Computed values

Calculations on Se_Ge in free-standing puckered monolayer GeSe with DFT-HSE06 (remark: such values missed their lab check) yield a transition level above valence band (+2/+1) of -0.25 eV, a transition level below conduction band (+2/+1) of 2.15 eV and a transition level relative to the vacuum level (+2/+1) of -5.36 eV.